{"compound": "eta-MgZn2", "space_group": "P63/mmc", "system": "(10-10) surface", "method": "r2SCAN+rVV10", "vacuum work function [eV]": 4.05}
{"compound": "MgCu2-type BaPd2 (331)", "method": "r2SCAN", "vacuum work function [eV]": 2.65}